First-principles data

## amorphous Si70Al30 oxynitride with 20% N
r2SCAN with HSE06's shift results
remark: a learned potential made the glass
computed Tauc optical gap: 5.69 eV
refractive index at a wavelength of 633 nm: 1.596

## Hf0.84Lu0.16O1.92 glass
r2SCAN with HSE06's shift results
remark: a learned potential made the glass
computed Tauc optical gap: 5.42 eV
refractive index at a wavelength of 633 nm: 2.056